Calculated properties

When a neutral Ga-site vacancy in ordered Sc0.5Ga0.25Al0.25N (space group I-4) (32-atom supercell, referenced to the pure elements) is calculated with SevenNet-0+D3(BJ) (machine-learned potential), the defect formation enthalpy ΔH_f is 7.17 eV.
We ran MACE-MPA-0 (machine-learned potential) on a neutral Mg-site vacancy (site 2 of 2) in ordered MgGe0.5Si0.5N2 (space group I-4) (40-atom supercell, referenced to the pure elements) and found that its defect formation enthalpy ΔH_f is 5.63 eV.
When a neutral In vacancy in zinc-blende InSb (space group F-43m) (32-atom cell, In-rich) is calculated with PET-MAD-S 1.6 (machine-learned potential), the defect formation enthalpy ΔH_f is 2.79 eV.
When a neutral S-site vacancy (site 1 of 4) in 8H-zinc sulfide (space group P6_3mc) (S-rich limit, 48-atom supercell) is calculated with PET-OMat-S (machine-learned potential), the defect formation enthalpy ΔH_f is 3.59 eV.
When the neutral O self-interstitial in α-gallium oxide (Ga-rich limit, 40-atom supercell) is calculated with GGA-PBEsol, the defect formation enthalpy ΔH_f is 6.09 eV.
We ran MACE-MPA-0 (machine-learned potential) on a neutral Al-on-Si antisite (site 2 of 2) in AlO8Si2Ta (space group I-4m2) (24-atom supercell, referenced to the pure elements) and found that its defect formation enthalpy ΔH_f is 1.89 eV.
We ran PET-MAD-S 1.6 (machine-learned potential) on a neutral W-on-Sb antisite in WZrSb2Cl2 (space group P-6m2) (24-atom cell, from the pure elements) (remark: doubtful: it includes the strain energy of another functional's geometry) and found that its defect formation enthalpy ΔH_f is 2.07 eV.
We ran DFT-LDA on a neutral Ag-on-As antisite (next to 6 Ag and 3 Na) in Na3Sc3Ag6As4P2 (space group P321) (36-atom cell, from the pure elements) (remark: doubtful: it includes the strain energy of another functional's geometry) and found that its defect formation enthalpy ΔH_f is 1.04 eV.
We ran SCAN on a neutral C-site vacancy (site 1 of 2) in C3NNb4 (space group Fmm2) (24-atom supercell, referenced to the pure elements) (remark: doubtful: it includes the strain energy of another functional's geometry) and found that its defect formation enthalpy ΔH_f is 0.98 eV.
We ran r²SCAN on a neutral Ir-site vacancy in IrLaSi3 (space group I4mm) (25-atom supercell, referenced to the pure elements) and found that its defect formation enthalpy ΔH_f is 4.03 eV.
When a neutral Zn vacancy (next to 3 S and 1 Se) in Zn2SSe (space group R3m) (28-atom cell, from the pure elements) is calculated with SevenNet-l3i5 (machine-learned potential), the defect formation enthalpy ΔH_f is 3.30 eV.
We ran GGA-PBEsol on a neutral Li-on-Ti antisite in Li2O6TiW (space group R3) (40-atom supercell, referenced to the pure elements) (remark: doubtful: it includes the strain energy of another functional's geometry) and found that its defect formation enthalpy ΔH_f is 10.06 eV.
When a neutral Ge-site vacancy in phenacite-type germanium nitride (Ge-rich limit, 28-atom supercell) is calculated with GGA-PBE, the defect formation enthalpy ΔH_f is 8.70 eV.
We ran PET-OMat-S (machine-learned potential) on a neutral Ge vacancy (site 5 of 5) in Sn3Ge5Si4 (space group P3m1) (36-atom cell, from the pure elements) and found that its defect formation enthalpy ΔH_f is 0.77 eV.
We ran DFT-LDA on a neutral Ga-site vacancy (6-fold site) in ordered MgGa1.5Al0.5O4 (space group Imm2) (28-atom supercell, referenced to the pure elements) and found that its defect formation enthalpy ΔH_f is 9.82 eV.
When a neutral Sn-on-Ge antisite in ordered Sn0.5Ge0.5 (space group R-3m) (Sn-rich limit, 28-atom supercell) is calculated with revPBE (remark: doubtful: it includes the strain energy of another functional's geometry), the defect formation enthalpy ΔH_f is 0.31 eV.